rev-vdW-DF2//r²SCAN+rVV10 predicts that the reaction SiH4(g) → SiH3* + H* (dissociative adsorption) at the two atoms of one dimer (bare Ge and bare Ge) on clean Ge(001)-2×1, strained by +1.5% in its plane (2.64 nm² cell) (remark: not checked against measurements) has an E_ads of the unreacted molecule (negative = bound) of -0.29 eV and an energy of the product relative to the separated reactants of -1.17 eV. rev-vdW-DF2 gives NH3 adsorbed on the Ru(0001) surface with 1.9 preadsorbed acetylacetonate ligands per nm² (1.59 nm² cell, acac: acetylacetonate) (remark: this method missed its lab check on clean surfaces) a surface binding energy of the adsorbate, E_b (negative if bound) of -1.61 eV. r²SCAN+rVV10 gives a C atom (bonded to 3 H and C; one of 4 alike) of gaseous bis(acetylacetonato)zinc (Zn(acac)2) (isolated molecule) an interatomic distance between bonded C and H atoms of 1.09 Å and a length of the C–C bond of 1.50 Å. ωB97M-V//r²SCAN+rVV10 gives HfCl4 on GaN(10-10) capped by one F per surface Ga and one H per surface N (coverage 1.01 per nm², reacted: HfFCl4 (with F from the surface, on F and Ga)) (remark: not checked against measurements; other products may be lower) an adsorption energy of the reacted state relative to the gas-phase molecule (negative if exothermic) of -1.82 eV. LAK ΔSCF on r²SCAN geometries predicts that a Ga atom (with a share of the trapped electrons; neighbours O at 1.91, 1.92 and 1.92 Å; nearest metal Zn at 2.51 Å; 1.6 Å from the defect) at an O vacancy (charge 0; the missing O was bonded to 1 Ga and 3 Zn; nearest metals Ga at 1.6 Å, Zn at 1.7 Å, Zn at 2.5 Å, Zn at 2.6 Å and Zn at 3.7 Å) in low-density non-crystalline InGaZnO4 (mass density 5.24 g/cm³) (remark: not checked against measurements; a learned potential made the glass) has a Ga 2p BE shift vs. mean Ga BE of the defect-free film of -0.46 eV. a collision-limit estimate on CCSD(T)//PBE0-D3(BJ) gives the gas-phase reaction Sn(iPrCp)2 → Sn(iPrCp) + iPrCp (remark: not checked against measurements) a log10 of the upper-bound first-order rate constant (s⁻¹) in the high-pressure limit at 200 °C of -9.3, a log10 of the upper-bound first-order rate constant (s⁻¹) in the high-pressure limit at 300 °C of -3.9 and a log10 of the upper-bound first-order rate constant (s⁻¹) in the high-pressure limit at 400 °C of -0.1. r²SCAN + dilute-defect thermodynamics predicts that antisite Rh on the Si sublattice in rhodium silicide (Pnma, orthorhombic) (remark: not checked against measurements) has an effective defect formation energy in the stoichiometric compound at low temperature of 3.30 eV. r²SCAN+rVV10 predicts that wurtzite-type ZnO with magnesium substituted on 50% of the cation sites ((0001) film at +3% biaxial strain, one quasi-random Zn24Mg24O48 cell, lowest unconstrained path found for polarization reversal in 48 formula units) has a V‡ per cation site of 21.45 Å³, a c/a (TS) of 1.324 and a theoretical bandgap (at the transition state) of 2.49 eV. r²SCAN on HSE06 geometries gives a pair made of Al at a substitutional site and a single vacancy in diamond cubic silicon (Fd-3m, cubic) (charge -1, spin 1, about D3d symmetry, nucleus: Si with 4 Si at 2.34 to 2.36 Å, 2.35 Å from the atom with the most spin, mean of 12 alike) (remark: the ground state is unsure; the isotropic part lacks core polarization) a ²⁹Si a_iso of -2.23 MHz and an axial component b of the ²⁹Si hyperfine tensor (A∥ = a + 2b) of -1.23 MHz. LAK on r²SCAN geometries predicts that a Ga atom (bonded to 4 O; to 5 O without the defect; 2.17 Å from the defect) at an O vacancy holding one H (charge +1; as H on metal; the missing O was bonded to 1 In and 2 Ga; nearest metals Ga at 1.8 Å, In at 1.9 Å, Ga at 2.2 Å, Ga at 3.6 Å and Ga at 3.7 Å) in amorphous multicomponent oxide with In, Ga and Zn cations in a mole ratio of 1:2:1 (remark: such values missed their lab check; a learned potential made the glass; includes a lasting rearrangement of the glass) has a quadrupole interaction constant C_Q of the ⁷¹Ga nucleus of -14.7 MHz. ωB97M-V//ωB97X-D3(BJ) predicts that gaseous Ir(NH3)⁻ (in loosely held pieces, anion of: ammineiridium) has a ground-state spin multiplicity (2S + 1) of 3. DFT (r2SCAN) predicts that (111) cleavage through a layer of substitutional As on Al sites in aluminum (Fm-3m, cubic) (3.63 As per nm² or 1 per 4 primitive cells of the plane, neutral cell, cut between atomic planes 2.30 Å apart) has a traction at a rigid opening displacement of 0.25 Å of 8.52 GPa, a traction at a rigid opening displacement of 0.45 Å of 10.7 GPa, a traction at a rigid opening displacement of 0.49 Å of 10.7 GPa, a traction at a rigid opening displacement of 0.65 Å of 10.2 GPa, a traction at a rigid opening displacement of 0.9 Å of 8.32 GPa and a traction at a rigid opening displacement of 1.4 Å of 5.08 GPa.